DFT results

When a film of Li(111) on Ni$_2$Si(101), coincidence cell 3 is calculated with r2SCAN+rVV10, the W$_{sep}$ is 2.40 J/m^2, the smallest cross-interface atomic separation is 2.39 Å and the contact potential difference V$_{CPD}$ is -2.10 eV.

We ran r2SCAN+rVV10 on a film of Ag(100) on La$_2$O$_2$S(0001) and found that its smallest cross-interface atomic separation is 2.38 Å and its dipole-induced potential shift at the interface is 1.02 eV.

We ran r2SCAN+rVV10 with HSE06 band edges on a Ti$_2$AlN(0001) contact on AgGaTe$_2$(101) (remark: this method failed a lab check: a barrier's change between two metals on one substrate) and found that its n-type barrier height is 1.12 eV and its p-type barrier height is -0.0652 eV.

When a film of Bi$_2$Se$_3$(0001) on rhombohedral GeTe(11$\bar{2}$0) is calculated with r2SCAN+rVV10, the W$_{sep}$ is 0.265 J/m^2, the smallest cross-interface atomic separation is 3.26 Å and the dipole-induced potential shift at the interface is 0.185 eV.

When Cmcm CaAg(010) on Pnma SrCO3(001) is calculated with r2SCAN+rVV10 (remark: this method failed a lab check: work of separation), the W$_{sep}$ is 0.637 J/m^2.

When L10 AgPd (P4/mmm) is calculated with r²SCAN, the G is 44 GPa and the Young modulus is 118 GPa.

We ran r2SCAN+rVV10 with HSE06 band edges on a MgPd(110) contact on hexagonal BN(0001) (remark: this method failed a lab check: a barrier's change between two metals on one substrate) and found that its n-type barrier height is 2.31 eV and its p-type barrier height is 3.21 eV.

When P-4m2 AlInP2(100) [zincblende (110)] on P63/mmc MoSe2(0001), fit 2 is calculated with r2SCAN+rVV10 with HSE06 band edges, the valence band offset E$_v$(film) − E$_v$(substrate) is -0.341 eV and the conduction band offset E$_c$(film) − E$_c$(substrate) is 0.445 eV.